Computed values

According to DFT-LDA, Heusler MgNi2In has a density of states within about 0.2 eV of the Fermi level of 0.550 states/eV per atom and a mean Fermi velocity of 6.049 10⁵ m/s. At the DFT (PBE) level, HfZr2TiN4 (I-4m2) shows a density of states within about 0.2 eV of the Fermi level of 0.364 states/eV per atom. According to DFT (PBE), TaW2Ti (Pmmm) has a density of states within about 0.2 eV of the Fermi level of 1.229 states/eV per atom and a mean Fermi velocity of 4.538 10⁵ m/s. When Pt (Fm-3m) is measured, the plasma energy is 5.15 eV (fcc, optical). According to DFT-LDA, face-centered cubic platinum has a density of states within about 0.2 eV of the Fermi level of 1.798 states/eV per atom, a mean Fermi velocity of 4.348 10⁵ m/s, a Drude plasma energy (mean over directions) of 8.890 eV and a resistivity times mean free path, ρλ (mean over directions) of 3.441 10⁻¹⁶ Ω m².